Computed values

Within r2SCAN-D4/SMD//B3LYP-D4 with no outer waters, the reaction [WO$_{4}$]²⁻ + C$_{2}$H$_{6}$O$_{2}$ ⇌ [WO$_{3}$(C$_{2}$H$_{4}$O$_{2}$)(H$_{2}$O)]²⁻ in aqueous solution (ligand, in any protonation state: ethylene glycol) (remark: not checked against measurements, and ωB97M-V/SMD's mean absolute error on binding constants is 9.3 log units) is found to have a log10 of the equilibrium constant at 25 °C of -5.1.
A C atom (in CHO2; bonded to H and 2 O) of reacted HCOOH (split into CHO2 (on Hf) and H (on N)) on aminated monoclinic HfO$_{2}$(001) (bridging NH$_{2}$: 3.8 nm⁻², bridging OH: 3.8 nm⁻²) (at a coverage of 0.95/nm²) was studied in PBEsol ΔSCF on r2SCAN+rVV10 geometries (remark: its lab check passed, but had no case like this; the surface is metastable, as it has a lower form; other products may be lower; less sure, as electrons probably drifted into a level that the hole pulls down), where its core-level C 1s binding energy (from the vacuum level of the adsorbate-free surface, calibrated to one measured line) equals 293.28 eV.
Within HSE06 + one-dimensional multiphonon theory, a Mg dopant on a Ti site in tetragonal strontium titanium trioxide [I4/mcm, No. 140] (μ$_{tot}$(q = -1) = 1 μB, μ$_{tot}$(q = -2) = 0 μB) (remark: one charge is never the lowest (negative U); depends on the cell's size; may include a distortion of the host itself; from an extrapolated curve; other routes probably dominate; such values missed their lab check badly, and real capture can be far faster) is found to have a direct multiphonon capture cross-section at 300 K (hole capture at charge -2) of 2.2e-18 cm², a direct multiphonon capture cross-section at 150 K (hole capture at charge -2) of 3.4e-19 cm², a direct multiphonon capture cross-section at 450 K (hole capture at charge -2) of 5.9e-18 cm², a direct multiphonon capture coefficient at 300 K (hole capture at charge -2) of 1.4e-11 cm³/s and an activation energy of the capture cross-section near 300 K (hole capture at charge -2) of 0.07 eV.
An In atom (bonded to 5 O; to 6 O without the defect; 3.13 Å from the defect) at an O vacancy holding two H (charge +2; as one H on metal and a hydroxyl; the missing O was bonded to 4 In; nearest metals In at 2.2 Å, In at 2.2 Å, In at 2.2 Å, In at 2.7 Å and In at 3.8 Å) in amorphous In-Ga mixed oxide with a molar In-to-Ga ratio of 3:1 was studied in HSE06 on r2SCAN geometries (remark: such values missed their lab check, which had only other elements; a learned potential made the glass), where its quadrupole coupling C_Q of ¹¹⁵In equals -299 MHz.
Within rev-vdW-DF2, the band of the bend of OH bonded to Ga (the lower in wavenumber of 2 such; one mode per cell) at the reacting site before the step O-HfCl3* + H2O → O-HfCl2(OH)* + HCl (earlier: HfCl4 binds at O-H and loses Cl as HCl) on amorphous InGaZnO4 with 6.9 OH per nm² (1.2 nm² cell) (remark: not checked against measurements; one small patch, and a learned potential made the glass; other bonds also changed, which the equation doesn't show) is found to have an infrared intensity (per cell, field normal to the surface) of 12 km/mol.
the reaction HI* → H* + I* on Rh(111) precovered with 1.3 hfac per nm² (1.57 nm² cell, hfac: hexafluoroacetylacetonate) was studied in optB88-vdW//rev-vdW-DF2 (remark: the same calculation in rev-vdW-DF2 missed its lab check on clean surfaces' barriers; any barrier to entering the layer is left out; the saddle is mainly another motion than the bond's breaking), where its energy of the transition state relative to the gas-phase reactant equals -0.94 eV.
a 4-atom Co cluster on bare Si(100), with buckled dimers (p(2×2)) (lowest form found, unreacted with the surface) was studied in HSE06+D3(BJ)//r2SCAN+rVV10 (remark: the same calculation in r2SCAN+rVV10 missed its lab check; an atom lies within the surface; rests on an intact structure that is metastable against reacting with the surface; its magnetic state differs between methods; the flat form isn't level), where its binding energy per atom against free atoms (positive if bound) equals 3.07 eV and its energy to split into adsorbed clusters of 2 and 2 atoms equals 1.14 eV.
Within PBEsol, interstitial Ti (Ti$_{i}$) diffusion in alpha-beryllium monoxide (path: the lowest for long-range travel within one plane, charge +2) (remark: not checked against measurements) is found to have a migration barrier of 1.18 eV and a migration volume (positive if pressure raises the barrier) of -0.3 Å³.
the manganese-containing Σ = 13 (510)[001] symmetrical tilt boundary in body-centred cubic Mo (on Mo sites, solute coverage 3.95 atoms/nm²) was studied in PBEsol + Landauer transport (remark: the same calculation in r2SCAN missed its lab check on pure metals' clean boundaries; the functionals differ widely on the added resistance; what a magnetic solute adds depends strongly on the functional; the functionals differ on the solute's moment; may not be converged; its magnetic state is unsure), where its specific resistance of one spin channel alone (spin up) equals 1.25 fΩ m² and its specific resistance of one spin channel alone (spin down) equals 1.25 fΩ m².
Bi on P's site in Ga3AlP4 [P-43m] (an ordered alloy) was studied in r2SCAN with HSE06 band edges, where its only stable charge equals 0.00 e.
[Bi(C$_{2}$O$_{4}$)(OH)(H$_{2}$O)$_{3}$]⁰(aq) (pentagonal pyramidal, singlet, ligand bound by 2 carboxyl O; ligand, in any protonation state: oxalate) was studied in ωB97M-V/SMD//B3LYP-D4 with no outer waters, where its lowest Wiberg bond order from Bi to the ligand's carboxyl O equals 0.34, its highest Wiberg bond order from Bi to the ligand's carboxyl O equals 0.35, its Wiberg bond order from Bi to hydroxide equals 0.71, its lowest Wiberg bond order from Bi to water equals 0.15 and its highest Wiberg bond order from Bi to water equals 0.20.
A Hf dopant on a Zr site next to an O interstitial in monoclinic zirconium(IV) oxide (charge +2, atom: O with 2 O at 1.47 to 1.50 Å and 2 Zr at 2.29 to 2.60 Å, part of the defect) was studied in HSE06 ΔSCF on r2SCAN geometries (remark: such values missed their lab check), where its core-level O 1s binding-energy shift (relative to the mean over O's sites in the perfect crystal) equals 6.09 eV.
Within PBEsol on r2SCAN geometries, Mn on N's site in V2N [P-31m] (the lowest of the inequivalent sites, rich limits set by the pure elements or spontaneous vacancies, ignoring other compounds) (remark: not checked against measurements) is found to have a solution energy (V-rich, Mn from bulk Mn) of 2.61 eV and a solution energy (N-rich, Mn from bulk Mn) of 5.99 eV.
Within DD-PBE0 on HSE06 geometries, a F dopant on an O site next to a P dopant on a Si site in zircon-type ZrSiO$_{4}$ (charge -1, spin 1/2, about C1 symmetry, nucleus: O with 1 Si at 1.62 Å and 2 Zr at 2.21 to 2.24 Å, 5.65 Å from the atom with the most spin) (remark: this charge is never the stable one; the sign means little, as η is near 1) is found to have a quadrupole coupling eQVzz/h of ¹⁷O of -2.85 MHz.
A freestanding nanowire (growth direction [0001], diameter 0.65 nm) of tantalum disilicide (TaSi$_{2}$) [P6$_{2}$22, No. 180] (wire stoichiometry Ta$_{5}$Si$_{10}$, 15 atoms in the 1D unit cell, temperature 300 K, axial current flow) was studied in PBEsol on rescaled r2SCAN geometries (remark: not checked against measurements; partly reconstructed from the ideal cut), where its ballistic conductance (Fermi level shifted by -0.2 eV) equals 1.12 G₀, its ballistic conductance (Fermi level shifted by -0.1 eV) equals 1.93 G₀, its ballistic conductance (Fermi level shifted by +0.1 eV) equals 2.12 G₀ and its ballistic conductance (Fermi level shifted by +0.2 eV) equals 3.17 G₀.
O$_{2}$ adsorbed on Ru(0001) already carrying 5.9 CO adsorbates per square nanometre (periodic surface cell of 1.02 square nanometres) was studied in rev-vdW-DF2 (remark: an adsorbed state may be short-lived), where its net Bader charge on the adsorbate equals -0.85 e, its work function change on adsorption equals 0.12 eV and its highest harmonic wavenumber of the adsorbate equals 619 cm-1.
A Ga atom (with a share of the trapped electrons; neighbours O at 1.91, 1.97 and 1.97 Å; nearest metal Zn at 2.44 Å; 1.59 Å from the defect) at an O vacancy (charge 0; the missing O was bonded to 1 Ga and 3 Zn; nearest metals Ga at 1.6 Å, Zn at 1.7 Å, Zn at 2.6 Å, Zn at 2.8 Å and Ga at 3.2 Å) in amorphous Ga-Zn mixed oxide with a molar Ga-to-Zn ratio of 1:5 was studied in r2SCAN ΔSCF (remark: not checked against measurements; a learned potential made the glass), where its core-level Ga 2p binding-energy shift (relative to its element's mean in the defect-free film) equals -0.34 eV.
A Co dopant on a Hf site in hafnium zirconate (HfZrO$_{4}$) [Pc, No. 7] (polar orthorhombic phase, Hf and Zr in alternate (001) planes, charge -2, spin 3/2, about C1 symmetry, nucleus: Zr with 7 O at 1.98 to 2.29 Å, 3.6 Å from the atom with the most spin) was studied in PBEsol on HSE06 geometries (remark: not checked against measurements; the sign means little, as η is near 1), where its quadrupole coupling eQVzz/h of ⁹¹Zr equals -27.9 MHz.
Within r2SCAN+rVV10//rev-vdW-DF2, the reaction SiCl* + H* → HCl* + Si* on Si-terminated tetragonal MoSi2(112) precovered with 14.5 O per nm² (periodic surface cell of 1.24 square nanometres) (remark: not checked against measurements; the surface itself rearranges; the layer rearranges into a higher form than its reference, and a lower one may exist; the layer has a lower arrangement that the search missed; may include a further rebuilding of the surface) is found to have a reaction energy (each species adsorbed separately) of 1.30 eV.
Within transition-state theory on r2SCAN+rVV10, the reaction O-Ni(C5H5)* + HCOOH → O-Ni(O2CH)* + CpH (co-reactant's ligand exchange; following O-H* + NiCp2 → O-Ni(C5H5)* + CpH; the grafted Ni is bonded to one O of the surface) on α-cristobalite SiO$_{2}$(101) with single silanols (one OH per surface Si) at 4.9 per nm² (1.63 nm² simulation cell) (remark: this method missed its lab check on barriers; a barrierless path may exist; a higher saddle may lie on the way; a spin crossing wasn't calculated; the products lie above the transition state) is found to have a log10 of the rate constant of crossing the barrier in s⁻¹ (from the adsorbed state, 300 °C) of 4.6 and a log10 of the rate constant of crossing the barrier in s⁻¹ (from the adsorbed state, 400 °C) of 5.7.
Within B3LYP-D4/C-PCM, the first intermediate in the aqueous cleavage of the Si-B bond of SiF3-BH3⁻ (a cluster model of boron-doped silicon) by F⁻ (3 further explicit waters, etchant at 1 mol/L, associative path; at this point: adduct) (remark: continuum solvation is poor at so high a charge) is found to have a Si-B distance (bond to the leaving group) of 2.000 Å, a Si-O distance (new bond) of 1.740 Å and an angle between the new bond and the bond to the leaving group of 127 degrees.
Within LAK ΔSCF on r2SCAN geometries, an In atom (neighbours O at 2.12, 2.12, 2.16, 2.17, 2.18 and 2.26 Å; nearest metal In at 3.10 Å) in amorphous In-Zn oxide (In:Zn = 2:1) (defect-free, quenched sample 4) (remark: not checked against measurements; a learned potential made the glass) is found to have a core-level In 3d binding-energy shift (relative to its element's mean in the defect-free film) of -0.33 eV.
Within rev-vdW-DF2, NiCl* dissociation to Ni* and Cl* on the Al-terminated Ni$_{2}$Al$_{3}$(10$\bar{1}$1) surface (remark: this method puts whole depositions too far uphill) is found to have a reaction energy (each species adsorbed separately) of 0.13 eV.
Within harmonic transition-state theory on optB88-vdW//rev-vdW-DF2, the reaction SiH3N(CH3)2* → N(CH3)2* + SiH3* on Si-terminated PtSi(011) (axes b < a < c) precovered with 3.8 CH3 per nm² (periodic surface cell of 1.58 square nanometres) (remark: the same calculation in rev-vdW-DF2 missed its lab check on clean surfaces' barriers; any barrier to entering the layer is left out; may be too fast, as any rise to the separated fragments isn't counted) is found to have a log10 of the reaction probability per collision from the gas (300 °C, if the layer doesn't block it) of -0.6.
An Er dopant on a Ti site in rhombohedral barium metatitanate was studied in r2SCAN, where its distance from the Er atom to its nearest neighbour, O (charge +1) equals 2.13 Å and its displacement of the Er atom from the lattice site (charge +1) equals 0.16 Å.
An O atom (bonded to 3 Ga; 3.67 Å from the defect) at an O vacancy with two H 4.2 and 7.2 Å away (charge +2; as one H on metal and a hydroxyl; the missing O was bonded to 3 Ga; the metals nearest to the vacant site are Ga at 1.9 Å, Ga at 2.2 Å, Ga at 2.3 Å, Ga at 3.0 Å and Ga at 3.0 Å) in amorphous In-Ga mixed oxide with a molar In-to-Ga ratio of 1:5 was studied in LAK on r2SCAN geometries (remark: such values missed their lab check; a learned potential made the glass), where its quadrupole coupling C_Q of ¹⁷O equals 5.05 MHz.
Within transition-state theory on r2SCAN+rVV10, the reaction F* + H* → HF(g) (recombinative desorption) at facing atoms of two dimer rows (Ge-F and Ge-H) on otherwise clean Si(001)-2×1 (2.36 nm² cell) (remark: this method missed its lab check on barriers; a state with two lone dangling bonds may have a lower, spin-polarized form) is found to have a log10 of the rate constant of crossing the barrier in s⁻¹ (400 °C) of -0.2, a log10 of the rate constant of crossing the barrier in s⁻¹ (600 °C) of 3.0, a log10 of the rate constant of crossing the barrier in s⁻¹ (800 °C) of 5.0 and a log10 of the rate constant of crossing the barrier in s⁻¹ (1000 °C) of 6.3.
Within optB88-vdW//rev-vdW-DF2, Al(N(CH3)2)2(acac) adsorbed on Al/Cu-terminated η2-CuAl(001) (axes b < c < a) (acac: acetylacetonate) (remark: the same calculation in rev-vdW-DF2 missed its lab check) is found to have an adsorption energy (negative if bound) of -3.43 eV and a formation energy (against Al(s), CH4(g), H2O(g), NH3(g) and H2(g)) of 2.89 eV.
Within RPBE on r2SCAN geometries, Pd diffusion via vacancies in rhodium aluminide (RhAl) [Pm$\bar{3}$m, No. 221] (substitutional on the Rh site, paired with V_Rh) (remark: not checked against measurements; an upper bound; activation energies built on it missed their lab check) is found to have a migration barrier (in all three dimensions) of 3.15 eV and a top of the highest hop in which the guest moves (above the lowest guest-vacancy pair) of 2.46 eV.
Within RPBE on rescaled r2SCAN geometries, one Cl atom captured by the C monovacancy in AlTa$_{2}$C [P6$_{3}$/mmc, No. 194] (Cl coordinated by 6 Ta and 6 C) (remark: not checked against measurements; a site further from the vacancy may bind it more) is found to have a binding energy of interstitial Cl to the vacancy (positive if they attract, without zero-point energy) of -1.16 eV and a binding energy of interstitial Cl to the vacancy (positive if they attract, with zero-point energy from r2SCAN) of -1.17 eV.
the decomposition of surface-bound CH$_{3}$C(N)NCH$_{2}$O to surface-bound CH$_{3}$C(N)NCH$_{2}$ and oxygen adatom on Cu(111) was studied in RPBE//rev-vdW-DF2 (remark: not checked against measurements), where its reaction energy (each species adsorbed separately) equals 0.49 eV.
An O atom (bonded to 3 In and 1 Zn; 3.46 Å from the defect) at interstitial H (charge -1; as a hydroxyl; nearest metals Zn at 2.2 Å, In at 2.3 Å, In at 2.6 Å, In at 2.8 Å and In at 3.4 Å) in amorphous In-Zn mixed oxide with a molar In-to-Zn ratio of 5:1 was studied in r2SCAN (remark: such values missed their lab check; a learned potential made the glass; it may ionize in a larger cell; metals trap two of the electrons, and in HSE06 such forms are almost never as stable as charge +1), where its quadrupole coupling C_Q of ¹⁷O equals -1.12 MHz and its field-gradient asymmetry η equals 0.83.